Calculated properties

Compound & Space group & Functional & Remark & Result & experimental value \\
\hline
Pd6AuCu & P4/mmm & EAM (force field) & - & shear modulus (VRH average) 45.27 GPa; modulus of elasticity (Hill average) 125.3 GPa; c$_{11}$ 214.8 GPa; c$_{12}$ 163.5 GPa; c$_{13}$ 164.5 GPa; c$_{33}$ 213.2 GPa & - \\
Fe$_{7}$Ni & I4/mmm, tetragonal & EAM (force field) & - & shear modulus (VRH average) 72.79 GPa; modulus of elasticity (Hill average) 190.3 GPa; c$_{11}$ 292.1 GPa; c$_{12}$ 63.50 GPa; c$_{13}$ 139.8 GPa; c$_{33}$ 211.8 GPa & - \\
SrCaAu2Al2 & P-3m1 & PET-OMat-S (machine-learned potential) & - & shear modulus (VRH average) 15.55 GPa; modulus of elasticity (Hill average) 41.56 GPa; c$_{11}$ 95.06 GPa; c$_{12}$ 53.59 GPa; c$_{13}$ 42.19 GPa; c$_{33}$ 33.01 GPa & - \\
PdNi$_{5}$ & P$\bar{6}$2m, hexagonal & PET-OMat-S (machine-learned potential) & - & shear modulus (VRH average) 63.94 GPa; modulus of elasticity (Hill average) 172.8 GPa; c$_{11}$ 290.4 GPa; c$_{12}$ 153.5 GPa; c$_{13}$ 131.6 GPa; c$_{33}$ 322.2 GPa & - \\
Na$_{2}$ZnSnSSe$_{3}$ & Cm, monoclinic & PET-OMAD-S (machine-learned potential) & - & shear modulus (VRH average) 10.78 GPa; modulus of elasticity (Hill average) 29.13 GPa; ν$_{H}$ 0.351; v$_{L}$ (polycrystal) 3.358 km s⁻¹; v$_{t}$ (polycrystal) 1.609 km s⁻¹; Debye temperature from elastic constants 184.5 K & - \\
ZnCdS$_{4}$ & P2$_{1}$/c, monoclinic & SevenNet-l3i5 (machine-learned potential) & - & shear modulus (VRH average) 19.90 GPa; modulus of elasticity (Hill average) 53.52 GPa; ν$_{H}$ 0.345; v$_{L}$ (polycrystal) 4.441 km s⁻¹; v$_{t}$ (polycrystal) 2.162 km s⁻¹; Debye temperature from elastic constants 266.9 K & - \\
SrCa$_{2}$PbTe$_{4}$ & P2/m, monoclinic & r2SCAN & - & shear modulus (VRH average) 23.86 GPa; modulus of elasticity (Hill average) 59.47 GPa; ν$_{H}$ 0.246; v$_{L}$ (polycrystal) 3.653 km s⁻¹; v$_{t}$ (polycrystal) 2.119 km s⁻¹ & - \\
ScAgGe2 & P4/nmm & PET-MAD-S 1.6 (machine-learned potential) & - & shear modulus (VRH average) 43.93 GPa; modulus of elasticity (Hill average) 113.2 GPa; c$_{11}$ 138.8 GPa; c$_{12}$ 91.55 GPa; c$_{13}$ 56.99 GPa; c$_{33}$ 122.3 GPa & - \\
Ba$_{2}$Ir$_{3}$O$_{8}$ & C2/m, monoclinic & MACE-MPA-0 (machine-learned potential) & - & shear modulus (VRH average) 25.79 GPa; modulus of elasticity (Hill average) 71.27 GPa; ν$_{H}$ 0.382; v$_{L}$ (polycrystal) 4.107 km s⁻¹; v$_{t}$ (polycrystal) 1.795 km s⁻¹; Debye temperature from elastic constants 241.4 K & - \\
Hf$_{2}$NbAl & Cmcm, orthorhombic & PET-OMat-S (machine-learned potential) & - & shear modulus (VRH average) 45.01 GPa; modulus of elasticity (Hill average) 119.7 GPa; ν$_{H}$ 0.330; v$_{L}$ (polycrystal) 4.183 km s⁻¹; v$_{t}$ (polycrystal) 2.107 km s⁻¹; Debye temperature from elastic constants 261.2 K & - \\
Ru$_{2}$RhAl$_{4}$ & R$\bar{3}$m, rhombohedral & PET-OMat-S (machine-learned potential) & - & shear modulus (VRH average) 47.78 GPa; modulus of elasticity (Hill average) 130.3 GPa; c$_{11}$ 263.5 GPa; c$_{12}$ 117.7 GPa; c$_{13}$ 102.5 GPa; c$_{33}$ 258.0 GPa & - \\
rutile TiO2 & P42/mnm & r2SCAN & - & shear modulus (VRH average) 118.8 GPa; modulus of elasticity (Hill average) 304.9 GPa; c$_{11}$ 290.3 GPa; c$_{12}$ 199.5 GPa; c$_{13}$ 164.5 GPa & shear modulus = 111 GPa (rutile), Young's modulus = 273 GPa (density 4200 kg/m3, read from graph), C11 = 271.4 GPa (rutile, single crystal, 298 K, adiabatic), C12 = 176 GPa (rutile, single crystal, 293 K), C13 = 149.57 GPa (rutile, single crystal, 298 K) \\
Fe$_{8}$Mn$_{3}$Pt$_{2}$Ni$_{3}$ & Amm2, orthorhombic & SevenNet-0 (machine-learned potential) & doubtful: it relaxed to a cell whose proportions differ from the given one's by over 8% & shear modulus (VRH average) 65.43 GPa; modulus of elasticity (Hill average) 170.1 GPa; ν$_{H}$ 0.300; v$_{L}$ (polycrystal) 4.694 km s⁻¹; v$_{t}$ (polycrystal) 2.510 km s⁻¹; Debye temperature from elastic constants 366.9 K & - \\
PtSi$_{2}$ & Pnnm, orthorhombic & CHGNet 0.3.0 (machine-learned potential) & - & shear modulus (VRH average) 28.08 GPa; modulus of elasticity (Hill average) 79.59 GPa; ν$_{H}$ 0.417; v$_{L}$ (polycrystal) 4.797 km s⁻¹; v$_{t}$ (polycrystal) 1.807 km s⁻¹; Debye temperature from elastic constants 241.4 K & - \\
BiSbO$_{4}$ (bismuth antimonate) & Cmc2$_{1}$, orthorhombic & PBEsol & - & shear modulus (VRH average) 64.06 GPa; modulus of elasticity (Hill average) 159.4 GPa; ν$_{H}$ 0.245; v$_{L}$ (polycrystal) 4.809 km s⁻¹; v$_{t}$ (polycrystal) 2.797 km s⁻¹ & - \\
Li4ZrS4 & I-42m & PET-OMAD-S (machine-learned potential) & - & shear modulus (VRH average) 7.85 GPa; modulus of elasticity (Hill average) 21.33 GPa; c$_{11}$ 59.07 GPa; c$_{12}$ 12.80 GPa; c$_{13}$ 18.87 GPa; c$_{33}$ 24.99 GPa & - \\